Computed values

O vacancy near the amorphous SiO$_{2}$/β-Ga$_{2}$O$_{3}$(-201) interface, 1.2 Å into the β-Ga2O3 from interface 2, at a site bonded to 3 Ga + 1 Si by HISS (remark: one site in one model; a metastable level in HSE06; not converged with the cell's size; the same calculation in HSE06 missed its lab check) → transition level above valence band of β-Ga2O3 (+2/+1) 4.54 eV